{"compound": "HfO2", "space_group": "Pca21", "system": "(O_i + Zr_Hf) complex, charge -1, spin 1/2, about C1 symmetry, nucleus: Hf with 8 O at 2.06 to 2.48 Å, 2.1 Å from the atom with the most spin", "method": "r2SCAN on HSE06 geometries", "remark": "this charge is never the stable one; the electron may be partly the host's own; the isotropic part lacks core polarization", "isotropic hyperfine coupling constant of ¹⁷⁷Hf [MHz]": -23.7, "dipolar ¹⁷⁷Hf hyperfine coupling constant T (A∥ = a_iso + 2T) [MHz]": 0.93}